DFT results

According to r2SCAN, an O atom (bonded to 4 In; 3.50 Å from the defect) at an O vacancy holding two H (charge +2; as one H on metal and a hydroxyl; the missing O was bonded to 2 In and 2 Ga; nearest metals Ga at 1.8 Å, In at 2.4 Å, Ga at 2.4 Å, In at 2.4 Å and Ga at 3.4 Å) in amorphous In-Ga oxide (In:Ga = 3:1) (remark: such values missed their lab check; a learned potential made the glass) has a C_Q(¹⁷O) of 3.60 MHz and a η (EFG) of 0.44. According to HSE06 on r2SCAN geometries, an O atom (bonded to 1 Ga and 2 Zn; to 1 In, 1 Ga and 2 Zn without the defect; 3.14 Å from the defect) at interstitial H (charge -1; as a hydroxyl; nearest metals Ga at 2.3 Å, Zn at 2.5 Å, In at 2.6 Å, Ga at 3.1 Å and In at 3.1 Å) in a-InGaZnO (In:Ga:Zn = 2:3:1) (remark: such values missed their lab check; a learned potential made the glass; metals trap two of the electrons, and in HSE06 such forms are almost never as stable as charge +1; includes a lasting rearrangement of the glass; the sign means little, as η is near 1) has a C_Q(¹⁷O) of 4.02 MHz. According to LAK on r2SCAN geometries, an O atom (bonded to 2 In and 1 Ga; 2.85 Å from the defect) at interstitial H (charge +1; as a hydroxyl; nearest metals Ga at 2.5 Å, In at 2.6 Å, In at 2.7 Å, In at 2.8 Å and In at 2.8 Å) in a-InGaZnO (In:Ga:Zn = 3:2:1) (remark: such values missed their lab check; a learned potential made the glass) has a C_Q(¹⁷O) of -2.59 MHz. According to LAK on r2SCAN geometries, an O atom (bonded to 2 In and 2 Zn; to 3 In and 1 Zn without the defect; 3.87 Å from the defect) at an O vacancy (charge +2; the missing O was bonded to 1 In and 3 Zn; nearest metals Zn at 1.9 Å, Zn at 2.1 Å, In at 2.5 Å, Zn at 2.6 Å and Zn at 3.1 Å) in a-InGaZnO (In:Ga:Zn = 2:1:3) (remark: such values missed their lab check; a learned potential made the glass) has a C_Q(¹⁷O) of 2.65 MHz. According to LAK on r2SCAN geometries, an O atom (bonded to 1 In and 3 Ga; 2.51 Å from the defect) at an O vacancy (charge +2; the missing O was bonded to 2 In and 2 Ga; nearest metals In at 2.0 Å, Ga at 2.3 Å, Ga at 2.4 Å, In at 2.5 Å and In at 3.5 Å) in amorphous In-Ga-O with In:Ga = 1:2 (remark: such values missed their lab check; a learned potential made the glass) has a C_Q(¹⁷O) of -2.10 MHz. At the LAK on r2SCAN geometries level, an O atom (bonded to 1 Ga and 2 Zn; 2.44 Å from the defect) at an O vacancy holding one H (charge -1; as H on metal; the missing O was bonded to 3 Ga and 1 Zn; nearest metals Ga at 1.5 Å, Ga at 1.8 Å, Zn at 2.2 Å, Ga at 2.4 Å and Zn at 3.4 Å) in a-InGaZnO (In:Ga:Zn = 1:4:1) (remark: such values missed their lab check; a learned potential made the glass; it may ionize in a larger cell; metals trap two of the electrons, and in HSE06 such forms are almost never as stable as charge +1) shows a C_Q(¹⁷O) of 5.06 MHz. At the LAK on r2SCAN geometries level, an O atom (neighbours In at 2.15 Å (which has 5 O), In at 2.16 Å (6 O), In at 2.25 Å (4 O), In at 2.34 Å (5 O); 2.33 Å from the defect) at an O vacancy (charge 0; the missing O was bonded to 4 In; nearest metals In at 1.7 Å, In at 2.2 Å, In at 2.3 Å, In at 2.6 Å and In at 3.8 Å) in amorphous-phase In2O3 (remark: such values missed their lab check; a learned potential made the glass; it may ionize in a larger cell; includes a lasting rearrangement of the glass) shows a C_Q(¹⁷O) of -2.65 MHz and a η (EFG) of 0.19. According to r2SCAN, an O atom (bonded to 1 In and 2 Ga; to 2 In and 2 Ga without the defect; 2.91 Å from the defect) at interstitial H (charge -1; as a hydroxyl; nearest metals Ga at 2.3 Å, Ga at 2.6 Å, In at 2.6 Å, Ga at 2.6 Å and In at 2.7 Å) in amorphous In-Ga oxide (In:Ga = 1:1) (remark: such values missed their lab check; a learned potential made the glass; metals trap two of the electrons, and in HSE06 such forms are almost never as stable as charge +1; includes a lasting rearrangement of the glass) has a C_Q(¹⁷O) of 5.25 MHz and a η (EFG) of 0.49. At the LAK on r2SCAN geometries level, an O atom (bonded to 4 Ga; 3.04 Å from the defect) at an O vacancy holding one H (charge -1; as H on metal; the missing O was bonded to 2 Ga and 1 Zn; nearest metals Ga at 1.4 Å, Ga at 1.8 Å, Zn at 2.8 Å, Ga at 3.2 Å and Ga at 3.3 Å) in amorphous Ga-Zn-O with Ga:Zn = 5:1 (remark: such values missed their lab check; a learned potential made the glass; metals trap two of the electrons) shows a C_Q(¹⁷O) of 2.32 MHz. At the LAK on r2SCAN geometries level, an O atom (bonded to 2 In and 2 Zn at 1.96 to 2.23 Å) in amorphous In-Zn-O with In:Zn = 2:1 (defect-free, quenched sample 4) (remark: such values missed their lab check; a learned potential made the glass) shows a C_Q(¹⁷O) of 1.90 MHz. At the LAK on r2SCAN geometries level, an O atom (bonded to 1 In and 2 Ga at 1.83 to 2.14 Å) (the lower in coupling of 2 such) in a-InGaZnO (In:Ga:Zn = 1:2:1) (defect-free, quenched sample 6) (remark: such values missed their lab check; a learned potential made the glass; the sign means little, as η is near 1) shows a C_Q(¹⁷O) of -4.36 MHz. According to r2SCAN, an O atom (bonded to 2 Ga and 1 Zn; 2.87 Å from the defect) at an O vacancy (charge +2; the missing O was bonded to 2 Ga and 1 Zn; nearest metals Ga at 3.0 Å, Zn at 3.0 Å, Ga at 3.0 Å, Ga at 3.0 Å and Ga at 3.7 Å) in amorphous Ga-Zn-O with Ga:Zn = 1:1 (remark: such values missed their lab check; a learned potential made the glass; includes a lasting rearrangement of the glass) has a C_Q(¹⁷O) of 3.97 MHz and a η (EFG) of 0.84. At the r2SCAN with semicore states level, an O atom (bonded to 2 In and 1 Ga at 1.92 to 2.18 Å) in amorphous In-Ga-O with In:Ga = 2:1 (defect-free, quenched sample 4) (remark: such values missed their lab check; a learned potential made the glass) shows a C_Q(¹⁷O) of 4.82 MHz. At the HSE06 on r2SCAN geometries level, an O atom (bonded to 4 Zn; 2.93 Å from the defect) at an O vacancy (charge +2; the missing O was bonded to 4 Zn; nearest metals Zn at 1.9 Å, Zn at 1.9 Å, Zn at 2.1 Å, Zn at 2.3 Å and Zn at 3.4 Å) in amorphous In-Zn oxide (In:Zn = 1:5) (remark: such values missed their lab check; a learned potential made the glass; includes a lasting rearrangement of the glass) shows a C_Q(¹⁷O) of 1.50 MHz. At the LAK on r2SCAN geometries level, an O atom (bonded to 1 In and 2 Ga at 1.85 to 2.22 Å) in amorphous In-Ga-O with In:Ga = 1:5 (defect-free, quenched sample 8) (remark: such values missed their lab check; a learned potential made the glass) shows a C_Q(¹⁷O) of -5.24 MHz. According to LAK on r2SCAN geometries, an O atom (bonded to 1 In and 3 Zn at 1.95 to 2.21 Å) in amorphous In-Zn-O with In:Zn = 1:2 (defect-free, quenched sample 5) (remark: such values missed their lab check; a learned potential made the glass) has a C_Q(¹⁷O) of -1.69 MHz. According to LAK on r2SCAN geometries, an O atom (bonded to 3 Ga; 3.97 Å from the defect) (the higher in coupling of 2 such) at interstitial H (charge -1; as a hydroxyl; nearest metals Ga at 2.4 Å, Ga at 2.6 Å, Ga at 2.6 Å, Ga at 2.7 Å and Ga at 2.8 Å) in amorphous-phase Ga2O3 (remark: such values missed their lab check; a learned potential made the glass; metals trap two of the electrons; includes a lasting rearrangement of the glass) has a C_Q(¹⁷O) of 4.68 MHz. At the r2SCAN with semicore states level, an O atom (bonded to 1 In and 3 Ga at 1.85 to 2.54 Å) in a-InGaZnO (In:Ga:Zn = 4:1:1) (defect-free, quenched sample 7) (remark: such values missed their lab check; a learned potential made the glass; the sign means little, as η is near 1) shows a C_Q(¹⁷O) of -3.25 MHz. At the LAK on r2SCAN geometries level, an O atom (bonded to 2 In and 2 Zn; 2.48 Å from the defect) at an O vacancy holding one H (charge -1; as H on metal; the missing O was bonded to 2 In and 1 Zn; nearest metals In at 1.8 Å, In at 1.9 Å, Zn at 2.2 Å, Ga at 2.8 Å and Ga at 3.0 Å) in amorphous-phase InGaZnO4 (remark: such values missed their lab check; a learned potential made the glass; the structure isn't a minimum in HSE06; it may ionize in a larger cell; metals trap two of the electrons, and in HSE06 such forms are almost never as stable as charge +1) shows a C_Q(¹⁷O) of -2.59 MHz. According to LAK on r2SCAN geometries, an O atom (bonded to 1 In, 1 Ga and 2 Zn at 1.94 to 2.15 Å) in amorphous In-Ga-Zn oxide (In:Ga:Zn = 2:1:2) (defect-free, quenched sample 7) (remark: such values missed their lab check; a learned potential made the glass) has a C_Q(¹⁷O) of 3.08 MHz. According to LAK on r2SCAN geometries, an O atom (bonded to 1 Ga and 2 Zn; 3.77 Å from the defect) at an O vacancy holding one H (charge +1; as H on metal; the missing O was bonded to 1 Ga and 3 Zn; nearest metals Zn at 1.7 Å, Zn at 2.3 Å, Zn at 2.5 Å, Zn at 2.6 Å and Ga at 3.3 Å) in amorphous Ga-Zn-O with Ga:Zn = 1:2 (remark: such values missed their lab check; a learned potential made the glass; includes a lasting rearrangement of the glass) has a C_Q(¹⁷O) of 4.15 MHz.